{"formula": "clean m-HfO2(-111)", "case": "surface Hf atom (bonded to 6 O, and to Cl of the adsorbate; 1.3 Å below the adsorbate-free surface's top heavy atom) beside intact adsorbed AlMe2Cl, areal coverage of 0.76 per square nanometer", "xc": "PBEsol ΔSCF on r²SCAN+rVV10 geometries", "remark": "its lab check passed, but had no case like this; its calibration, in a metal, may not carry over; less sure for a transition metal in a compound", "binding energy Eb of the hafnium 4f7/2 level with respect to the vacuum level of the surface without adsorbates (calibrated to one measured line) [eV]": 21.34}